Within DFT-r2SCAN, an O atom (bonded to 1 In, 1 Ga and 1 Zn; 2.99 Å from the defect) at an O vacancy holding two H (charge 0; as two H on metals; the missing O was bonded to 1 Ga and 3 Zn; nearest metals Ga at 1.6 Å, Zn at 2.1 Å, Zn at 2.2 Å, Zn at 2.7 Å and Zn at 3.4 Å) in amorphous phase of In-Ga-Zn-O with 1:3:6 cation stoichiometry (remark: such values missed their lab check; a learned potential made the glass) is found to have a ¹⁷O C_Q of 4.83 MHz and an EFG asymmetry parameter η of 0.16.
the reaction Al(dmap)Cl2* → AlCl2* + dmap* on Al/Cu-terminated θ-CuAl2(101) (dmap: 1-dimethylamino-2-propoxide) was studied in rev-vdW-DF2, where its length of the breaking Al-N bond in the transition state equals 3.45 Å, its magnitude of the imaginary frequency at the transition state in the rigid-slab approximation equals 48 cm⁻¹, its Bader charge on the adsorbate in the transition state (net) equals -0.83 e and its ZPVE correction to the forward barrier height equals -0.07 eV.
the reaction Co(acac)2* → Co(acac)* + acac* on Co/Si-terminated CoSi(100) precovered with 14.1 Si per nm² (1.56 nm² cell, acac: acetylacetonate) was studied in rev-vdW-DF2 (remark: this method missed its lab check on clean surfaces' barriers; the surface itself rearranges; DFT didn't follow the whole path), where its transition-state energy relative to the gas-phase reactant equals -1.52 eV.
Bi-doped Σ11 (332)[1-10] symmetric tilt grain boundary in bcc Mo (solute swapped for a Mo atom 2.5 Å from the plane of the boundary, one per 0.93 nm² of boundary area) was studied in DFT-r2SCAN (remark: this method missed its lab check), where its segregation energy relative to a substitutional site in bulk Mo (negative = favorable segregation) equals -1.16 eV.